compound  space group  functional  result
C13H11N3O2S  P-1  r2SCAN+rVV10  electrons per atom (filled shells, N 2p) 3.2; band centre from the valence band top (filled shells, N 2p) -4.50 eV; electrons per atom (filled shells, S 3p) 1.6; band centre from the valence band top (filled shells, S 3p) -7.65 eV
C13H10F3NO2  P-1, #2  r2SCAN+rVV10  electrons per atom (filled shells, N 2p) 3.6; band centre from the valence band top (filled shells, N 2p) -5.73 eV; electrons per atom (filled shells, F 2p) 5.0; band centre from the valence band top (filled shells, F 2p) -7.11 eV
NiTiTaO6  P42nm, #102  r2SCAN+U  electrons per atom (filled shells, O 2p) 4.9; band centre from the valence band top (filled shells, O 2p) -2.88 eV
LiAm(CN2)2  P21/m, #11  r2SCAN  electrons per atom (filled shells, N 2p) 3.9; band centre from the valence band top (filled shells, N 2p) -4.16 eV
RhCu3Zn6  P21/m, #11  r2SCAN  electrons per atom (filled shells, Rh 4d) 8.8; band centre from the Fermi level (filled shells, Rh 4d) -2.39 eV; electrons per atom (filled shells, Cu 3d) 9.8; band centre from the Fermi level (filled shells, Cu 3d) -3.44 eV; electrons per atom (filled shells, Zn 3d) 10; band centre from the Fermi level (filled shells, Zn 3d) -7.71 eV
ThFe2SiC  Cmcm, #63  r2SCAN  electrons per atom (filled shells, Th 6d) 2.7; electrons per atom (filled shells, Th 5f) 0.6; band centre from the Fermi level (filled shells, Th 5f) -2.23 eV; electrons per atom (filled shells, Fe 3d) 6.7; band centre from the Fermi level (filled shells, Fe 3d) -2.91 eV; electrons per atom (filled shells, Si 3p) 3.1
Hf2Al3C4  P63/mmc, #194  r2SCAN  electrons per atom (filled shells, Hf 5d) 2.8; electrons per atom (filled shells, Al 3p) 1.5; electrons per atom (filled shells, C 2p) 3.7; band centre from the Fermi level (filled shells, C 2p) -4.07 eV
Pt3Sn2Bi  Cmcm, #63  r2SCAN  electrons per atom (filled shells, Pt 5d) 9.0; band centre from the Fermi level (filled shells, Pt 5d) -3.72 eV; electrons per atom (filled shells, Sn 5s) 1.5; band centre from the Fermi level (filled shells, Sn 5s) -7.82 eV; electrons per atom (filled shells, Sn 5p) 2.5; band centre from the Fermi level (filled shells, Sn 5p) -3.89 eV
Y2Cu2Ga  C2/c, #15  r2SCAN  electrons per atom (filled shells, Y 4d) 2.1; band centre from the Fermi level (filled shells, Y 4d) -2.11 eV; electrons per atom (filled shells, Cu 3d) 9.7; band centre from the Fermi level (filled shells, Cu 3d) -3.42 eV; electrons per atom (filled shells, Ga 4s) 1.2; band centre from the Fermi level (filled shells, Ga 4s) -6.63 eV
Sr4Rh2HfO9  P321, #150  r2SCAN  electrons per atom (filled shells, Rh 4d) 7.3; band centre from the valence band top (filled shells, Rh 4d) -2.60 eV; electrons per atom (filled shells, Hf 5d) 1.8; band centre from the valence band top (filled shells, Hf 5d) -4.26 eV; electrons per atom (filled shells, O 2p) 5.1; band centre from the valence band top (filled shells, O 2p) -3.53 eV
CoFeAlO4  P41, #76  r2SCAN+U  electrons per atom (filled shells, Co 3d) 7.2; band centre from the valence band top (filled shells, Co 3d) -2.59 eV; electrons per atom (filled shells, Fe 3d) 5.6; band centre from the valence band top (filled shells, Fe 3d) -6.27 eV; electrons per atom (filled shells, Al 3p) 0.7; band centre from the valence band top (filled shells, Al 3p) -4.57 eV
Ba2Ni3Ga5  Ibam, #72  r2SCAN  electrons per atom (filled shells, Ba 5p) 5.9; band centre from the Fermi level (filled shells, Ba 5p) -13.22 eV; electrons per atom (filled shells, Ni 3d) 8.9; band centre from the Fermi level (filled shells, Ni 3d) -1.57 eV; electrons per atom (filled shells, Ga 4s) 1.3; band centre from the Fermi level (filled shells, Ga 4s) -6.10 eV
Zr2Pd4GaAl  P-3m1  r2SCAN  electrons per atom (filled shells, Ga 4p) 2.4; band centre from the Fermi level (filled shells, Ga 4p) -2.98 eV; electrons per atom (filled shells, Al 3p) 2.3; band centre from the Fermi level (filled shells, Al 3p) -2.91 eV
Ti4AgN2  Cmcm  r2SCAN  electrons per atom (filled shells, Ti 3d) 2.7; band centre from the Fermi level (filled shells, Ti 3d) -2.18 eV; electrons per atom (filled shells, Ag 4d) 9.6; band centre from the Fermi level (filled shells, Ag 4d) -5.74 eV; electrons per atom (filled shells, N 2p) 4.2; band centre from the Fermi level (filled shells, N 2p) -5.07 eV
U(PO4)F  Pnma, #62  r2SCAN+U  electrons per atom (filled shells, U 6d) 1.3; band centre from the valence band top (filled shells, U 6d) -5.53 eV; electrons per atom (filled shells, U 5f) 2.6; band centre from the valence band top (filled shells, U 5f) -0.95 eV; electrons per atom (filled shells, P 3p) 1.0; band centre from the valence band top (filled shells, P 3p) -6.55 eV
C6H18I4N2Pb  P21/c, #14  r2SCAN+rVV10  electrons per atom (filled shells, Pb 6p) 1.6; band centre from the valence band top (filled shells, Pb 6p) -3.20 eV; electrons per atom (filled shells, C 2p) 3.0; band centre from the valence band top (filled shells, C 2p) -5.22 eV; electrons per atom (filled shells, I 5p) 5.5; band centre from the valence band top (filled shells, I 5p) -1.23 eV